compound & symmetry & functional & remark & result \\
\hline
hexagonal Hf3V3BeGe2 & P-62m & DFT-PBEsol & - & volume 16 Å³ per atom \\
orthorhombic AlGaN2(100) [wurtzite (11-20)] grown on cubic MgAl2O4(111) & - & r2SCAN+rVV10 with HSE06 band edges & - & valence offset (film less substrate) 0.683 eV; conduction offset (film less substrate) -2.20 eV \\
I41/amd YSi2(001) on Pm-3m ErMg(100) & - & r2SCAN+rVV10 & - & work of separation 3.05 J/m²; shortest distance across 2.71 Å; contact potential 1.69 eV \\
orthorhombic Zr3AlN(010)/cubic ZnS(110) interface & - & r2SCAN+rVV10 & this method failed a lab check: work of separation & work of separation 2.66 J/m² \\
tetragonal ZrO2(001)/cubic Ge(100) interface & - & r2SCAN+rVV10 & - & work of separation 0.809 J/m²; shortest distance across 1.93 Å; interface dipole -0.104 eV \\
rock-salt KF(100) grown on λ-NdBO3(100) & - & r2SCAN+rVV10 with HSE06 band edges & 4f levels left out & valence offset (film less substrate) -2.73 eV; conduction offset (film less substrate) -0.756 eV \\
rhombohedral CsLaO2 & R-3m & DFT-r2SCAN & - & magnetic moment 0.0 μB per atom \\
I4/mmm In(110) on Pnma Sr3SiO(010), fit 2 & - & r2SCAN+rVV10 & this method failed a lab check: work of separation & work of separation 1.33 J/m² \\